Computed values

gaseous PdCp(OH)⁻ (doublet, anion of: (cyclopentadienyl)(hydroxo)palladium) was studied in ωB97X-D3(BJ), where its Hirshfeld charge on Pd equals 0.40 e, its net Hirshfeld charge on the C₅H₅ ligand equals -0.83 e, its total Hirshfeld charge on the hydroxido ligand equals -0.56 e, its Pd Hirshfeld spin population equals 0.74, its integrated spin density on the cyclopentadienyl moiety (Hirshfeld partitioning) equals 0.17 and its Hirshfeld spin population on the hydroxo ligand equals 0.10.
gaseous Pd(O2CH)2⁺ (doublet, cation of: bis(formato)palladium) was studied in ωB97X-D3(BJ), where its Hirshfeld charge on Pd equals 1.13 e, its Hirshfeld charge on each formato ligand equals -0.07 e, its Pd Hirshfeld spin population equals 0.87 and its Hirshfeld spin population on each formato ligand equals 0.06.
Within ωB97X-D3(BJ), gaseous PdF4 (name: palladium tetrafluoride) is found to have a Hirshfeld charge on Pd of 1.08 e, a Hirshfeld net atomic charge on each fluorine of -0.27 e, a Pd Hirshfeld spin population of 1.07 and a Hirshfeld spin density on each fluorine atom of 0.23.
gaseous Pd(allyl)(NH2)⁺ (doublet, cation of: (allyl)(amido)palladium) was studied in ωB97X-D3(BJ), where its Hirshfeld charge on Pd equals 0.65 e, its Hirshfeld charge of the allyl group equals 0.19 e, its Hirshfeld group charge q(NH2) of the amido ligand equals 0.16 e, its Pd Hirshfeld spin population equals 0.17, its Hirshfeld spin population on the allyl ligand equals -0.02 and its Hirshfeld spin density on the amido ligand equals 0.84.